Calculated properties

Task: estimate the r2SCAN result for Nb1 P2 Ta1(010) surface (Pmm2) (t_film = 8.3 Å).
Answer: mean NN distance 2.459 Å, geometric slab thickness excluding atomic radii 6.714 Å and shortest interatomic contact 2.366 Å

Task: estimate the PBEsol result for Rh-site Co (12-fold site) in Rh3 Si2 (P-3m1) (1-in-18 replacement).
Answer: density of electronic states g(E) within roughly 0.4 eV on either side of the Fermi level 0.253 states/eV per atom

Task: estimate the PBE+SOC result for a (100) film of P1 Sn1 Sr1 (around 9 Å in thickness, indices relative to the ordered structure's axes, outermost Sn exchanged for Sb).
Answer: vacuum work function 3.32 eV

Task: estimate the PBE+D3(BJ) result for S-site N (next to 3 Nb) in Mo1 Nb1 S4 (P-6m2) (doped with 25% nitrogen and biaxially strained by +3% in the (0001) plane).
Answer: lattice constant a 3.323 Å, c lattice constant 10.95 Å, mean dopant–neighbour distance over the 3 closest atoms 2.084 Å and volume change per atom -7.899 %

Task: estimate the LDA result for a sheet of cobaltous iodide (CoI₂) (P-3m1) (4 layers thick).
Answer: net spin moment 0.33 μB per atom

Task: estimate the PBEsol result for WMo2 (Fmmm).
Answer: volume per atom 15.5 Å³ per atom

Task: estimate the r2SCAN result for La1 Ni2 P2(100) surface (I4/mmm) (t_film = 6.0 Å).
Answer: vacuum work function 3.90 eV

Task: estimate the PBE result for monoclinic InGaO₃ (C2/m).
Answer: shortest interatomic contact 1.850 Å